First-principles data

With DD-r2SCAN, we obtain for a Cl_i-Sb_Si pair in Si (spin-polarized, total moment 1 μB at charge state +1 and 0 μB at charge state 0, not the lowest-energy structure but a metastable one at charge state 0) (remark: one charge is never the lowest (negative U); the pair isn't bound at some charges; other motions may carry the capture; one vibration describes it poorly; such barriers missed their lab check, and real ones can be far lower) a Marcus barrier for hole capture in charge state 0 of 0.27 eV.

Calculations on a F_i-V_Ge pair in zinc-blende SiGe (space group F-43m) (atomically ordered alloy, net magnetization 2 μB/cell (q = -1), 1 μB/cell (q = -2)) with r2SCAN (remark: the spin is unsure; one charge would lose its carrier to a band; from an extrapolated curve; such barriers missed their lab check, and real ones can be far lower) yield a non-radiative electron-capture barrier by Marcus theory, starting from charge state -1 of 0.05 eV, a classical hole capture barrier at charge -2 from the configuration coordinate diagram of 1.10 eV and a Marcus barrier for hole capture in charge state -2 of 0.93 eV.